Computed values

hexagonal Co1 S2 Ti3 Zr3 (No. 189) was studied in hybrid DFT (HSE06), where its ΔEf equals -0.86 eV atom⁻¹.

orthorhombic Au2 Mg3 Zr1 (No. 26) was studied in PET-OMAD-S (machine-learned potential) (remark: doubtful: it relaxed to a cell whose proportions differ from the given one's by over 8%), where its ΔEf equals -0.46 eV atom⁻¹.